At the r2SCAN level, Lu_Hf-W_Hf in baddeleyite-type hafnium oxide (defect charge of +1) shows an atoms-in-molecules (AIM) charge of one oxygen atom 1.2 Å from the defect's center of -1.22 e, an atoms-in-molecules (AIM) charge of one oxygen atom 1.3 Å from the defect's center of -1.15 e, an atoms-in-molecules (AIM) charge of one oxygen atom 2.4 Å from the defect's center of -1.17 e, a mean QTAIM charge q(O) of 2 atoms 2.6 Å from the centre of the defect of -1.31 e, an atoms-in-molecules (AIM) charge of one oxygen atom 2.7 Å from the defect's center of -1.35 e and a partial charge q from Bader analysis of one O atom 3.1 Å away from the defect center, the lower in signed value of 2 types there of -1.37 e.
According to r2SCAN+rVV10, a Si dangling bond (backed by two Si and one O) near the interface of HfO2 on Si(001) (0.6 Å into the Si from interface 2, the lower (001) face of Si against HfO2, total charge 0, reaction: among the atoms of Si-F + H2O, a step that breaks Si-F, Hf-O, O-Hf, Hf-O and O-H and forms Si-O, O-Hf, O-H, Hf-F and Hf-O) (remark: one path at one site in one model; a more direct path may be much lower; an end point may not be fully relaxed; not checked against measurements) has a ΔE‡ (forward) of 1.83 eV.
According to HISS, an As vacancy with added F near the interface of Al2O3 on In-terminated InAs(001) (2.0 Å into the InAs from interface 1, the upper cation-terminated (001) face of InAs against Al2O3) (remark: one site in one model; includes a wider rearrangement of the stack; the defect moves or rebonds away from this site; not checked against measurements) has a binding energy of F relative to a free F atom (positive if bound), charge state 0 before and after binding of 4.14 eV.
According to DD-PBE0 on HSE06 geometries, Si_La in A-lanthanum oxide (charge 0, spin 1/2, about Cs symmetry, nucleus: La with 7 O at 2.35 to 2.76 Å, 4.06 Å from the atom with the most spin, mean of 2 alike) (remark: hardly checked against measurements for such a metal; this charge is never the stable one; probably depends on the cell's size; the orbital term is left out, and may be large; the isotropic part lacks core polarization) has a ¹³⁹La isotropic hyperfine coupling constant of 13.1 MHz and an anisotropic HF constant b of ¹³⁹La (defined by A∥ = a + 2b) of -0.23 MHz.
At the PBEsol level, the band of the skeletal bend at N bonded to two C and two Cu (mixed with the rock of CH3 bonded to N; symmetric Cu-N stretch of N bonded to two C and two Cu; one mode per cell) at the reacting site after the step SiMe3(NMe2) → SiMe3* + NMe2* on bare Cu(100) (1.0 nm² cell) (remark: such values missed their lab check in r2SCAN+rVV10; the product may have lower forms) shows a harmonic wavenumber of 468 cm⁻¹.
According to LAK on r2SCAN geometries, a Ga atom (bonded to 4 O; 3.80 Å from the defect) at an O vacancy (charge 0; the missing O was bonded to 2 Ga and 1 Zn; nearest metals Ga at 1.4 Å, Ga at 1.7 Å, Zn at 2.1 Å, Ga at 3.5 Å and Ga at 3.8 Å) in amorphous Ga-Zn-O with Ga:Zn = 2:1 (remark: such values missed their lab check; a learned potential made the glass) has a ⁷¹Ga quadrupole coupling C_Q (eQV_zz/h) of -12.3 MHz.
At the HSE06+D3(BJ)//r2SCAN+rVV10 level, a cluster of 6 Mg atoms on a single layer of 1T-HfS2 (lowest total energy among the structures sampled, no cluster-surface reaction) (remark: the same calculation in r2SCAN+rVV10 missed its lab check) shows an E_bind per atom, free-atom reference (positive = stable) of 1.40 eV and a fragmentation energy into adsorbed clusters of 4 and 2 atoms of 0.66 eV.
At the HSE06 level, O_As-v_As in gallium arsenide (GaAs) (overall spin moment 1 μB when the defect charge is -1, 0 μB when it is -2, metastable arrangement when it is -1) (remark: one charge is never the lowest (negative U); the same atoms are lower as another defect; one vibration describes it poorly; from an extrapolated curve; such barriers missed their lab check, and real ones can be far lower) shows a hole capture barrier Eb (classical, CCD, initial charge state q = -2) of 2.36 eV.